Simulation summary

* tetragonal RbLiCdS2 (space group I-4m2, No. 119): PBEsol calculated band gap Eg 1.93 eV
* cubic ZrAl3: PBEsol calculated band gap Eg 0.00 eV [experiment: ZrAl3 (tetragonal, I4/mmm): band gap 0 eV (a metal, no gap)]
* monoclinic Ba3Sr3S2Se4 (space group C2, No. 5): HSE12 calculated band gap Eg 3.26 eV
* CdZnAl3InO8 (space group Cm): HSE06 calculated band gap Eg 3.49 eV